Simulation summary

## Rb2Se5 (space group C2/m), (010) surface, 8.5 Å film
DFT-PBEsol results
surface energy: 0.2 J/m2

## Rb2TeO2F4 (space group I4/m, tetragonal), Cs_Rb center, 1 out of 8
r2SCAN+D3(BJ)-ATM results
computed widest gap near the Fermi level: 4.064 eV
computed gap between filled and empty levels: 4.064 eV

## Zn2WTi3 (space group P4/mmm, tetragonal)
DFT-r2SCAN results
density of states within about 0.4 eV of the Fermi level: 0.829 states/eV per atom

## Ni5Pd2Co2 (space group C2/m, monoclinic), (100) slab, 10.2 Å thick layer
DFT-r2SCAN results
surface energy: 2.6 J/m2

## MoWTa, (100) thin film, thickness ≈ 13 Å, Co substituted for the outermost Mo
DFT-r2SCAN results
density of states within about 0.2 eV of the Fermi level: 0.830 states/eV per atom

## CoFe2 (space group I4/mmm, tetragonal), (110) slab, 9.9 Å thick layer
DFT-r2SCAN results
density of states within about 0.2 eV of the Fermi level: 0.524 states/eV per atom
spin polarisation near the Fermi level: -53.85 %
largest spin moment on one atom: 3.078 μB

## ZnPd4Pt4 (space group I4/mmm, tetragonal)
DFT-PBEsol results
density of states within about 0.2 eV of the Fermi level: 1.164 states/eV per atom
shear modulus (Hill average): 71.06 GPa
Young's modulus (Hill average): 193.4 GPa
elastic constant C11: 366.8 GPa
elastic constant C12: 142.2 GPa
elastic constant C13: 195.3 GPa

## SnPb3Se3Te (space group P4mm, tetragonal), (110) slab, 15.7 Å thick layer
SOGGA results
remark: doubtful: it includes the strain energy of another functional's geometry
surface energy: 0.3 J/m2

## HfIn2O5 (space group Cmcm, orthorhombic)
MVS results
hole mass (harmonic mean over directions): 1.505 m_e

## ZnCsAs (space group P-6m2, hexagonal)
DFT-PBEsol results
remark: without LO-TO splitting
highest zone-center phonon frequency: 233 cm-1

## TiS (space group P63/mmc), (11-20) surface, 14.4 Å film
AM05 results
work function: 3.7 eV

## Au2Nb3 (space group I4/mmm, tetragonal), Sn_Au center, 1 out of 10
optB88-vdW results
density of states within about 0.4 eV of the Fermi level: 0.617 states/eV per atom

## MgInVO4 (space group Imma), Cd substituting for In, 1 in 4
OFR2 results
remark: doubtful: it includes the strain energy of another functional's geometry
substitution energy: 0.7 eV

## AlCu4WTi2 (space group P21/m, monoclinic), (100) slab, 11.6 Å thick layer
DFT-r2SCAN results
mean distance to the nearest neighbour: 2.543 Å
distance between the film's outermost nuclei: 10.29 Å
shortest distance between two atoms: 2.448 Å

## Ag12Ba (space group C2/m, monoclinic), V_Ag (q = 0) center (site 1 of 3), 26-atom host supercell
rev-vdW-DF2 results
density of states within about 0.4 eV of the Fermi level: 0.285 states/eV per atom

## Rb2TeSe2 (space group Cmc21, orthorhombic), (110) slab, 6.3 Å thick layer
DFT-HSE06 results
computed band gap: 2.4 eV

## Zn2Hg2OF6 (space group Fd-3m, cubic), Ar_i (q = 0) center, 44-atom cell, chemical potentials of the pure elements
DFT-HSE06 results
remark: doubtful: it includes the strain energy of another functional's geometry
formation energy: 4.0 eV

## Mg2Sc2Co (space group I4/mmm), (110) surface, 8.8 Å film
DFT-PBEsol results
surface energy: 1.1 J/m2

## Ir3Fe (space group P4/mmm, tetragonal)
DFT-HSE06 results
density of states within about 0.4 eV of the Fermi level: 0.712 states/eV per atom
largest spin moment on one atom: 3.643 μB

## RuCr3V3Mn (space group Pmmm, orthorhombic)
OFR2 results
volume: 12 Å³/atom

## wurtz-stannite CdCu2SiSe4
DFT (LDA) results
computed widest gap near the Fermi level: 0.229 eV
computed gap between filled and empty levels: 0.229 eV

## Co3Fe2Mn (space group Cmmm, orthorhombic), (010) slab, 6.0 Å thick layer
DFT-PBEsol results
mean distance to the nearest neighbour: 2.379 Å
distance between the film's outermost nuclei: 4.026 Å
shortest distance between two atoms: 2.347 Å

## Sn3Se4 (space group C2/m, monoclinic), (110) slab, 3.8 Å thick layer
DFT (LDA) results
ionization energy: 5.1 eV

## BaSrLa2CoTe2O12 (space group R3)
r2SCAN+rVV10 results
formation energy: -2.5 eV/atom

## Sn3V2S10 (space group C2/m, monoclinic), two-dimensional (2D) nanosheet, 1L nanosheet
rVV10 results
cleavage energy: 0.4 J/m2

## CuTi5Sb2 (space group I4/mcm, tetragonal), Hf_Ti center (6-fold site), with 10% hafnium
AM05 results
density of states within about 0.4 eV of the Fermi level: 1.175 states/eV per atom

## Rb3Tl3Cl2Br4 (space group Cm)
DFT-HSE06 results
energy of mixing from Tl3ClBr2 and Rb3ClBr2 in the P-3m1 structure: -2.232 meV/atom

## V2MgCa2O8 (space group R-3m, rhombohedral)
DFT-r2SCAN results
remark: doubtful: the cell and its end members may not have kept one structure
energy of mixing from Ca3V2O8 and Mg3V2O8 in the R-3m structure: 60.58 meV/atom

## RhCr8 (space group I4/mmm, tetragonal), (101) slab, 5.4 Å thick layer
HISS results
work function: 3.8 eV

## ScRhPtIn (space group I-4m2), (100) surface, 12.8 Å film
DFT-r2SCAN results
work function: 4.0 eV

## Mo3NbS2Se6 (space group P3m1, trigonal), V_S (q = 0) center (site 1 of 2), 36-atom cell, chemical potentials of the pure elements
rev-vdW-DF2 results
formation energy: 3.5 eV

## ilmenite-type VCuO3 (space group R-3, rhombohedral), Y_V center, 1 out of 8
rMS-RPBEl results
remark: doubtful: it includes the strain energy of another functional's geometry
substitution energy: -1.4 eV